1. hydroxyl-covered monoclinic HfO2(-111) with OH densities of 2.3 nm⁻² (terminal) and 2.3 nm⁻² (bridging), surface Hf atom (bonded to 6 O, and to I of the adsorbate; 1.6 Å below the adsorbate-free surface's top heavy atom) beside intact adsorbed EtI, coverage 0.76 per nm²: r²SCAN+rVV10 smallest bond length d(Hf–O) 2.03 Å, d_max(Hf–O) 2.25 Å, bond length between surface Hf and adsorbate I 3.20 Å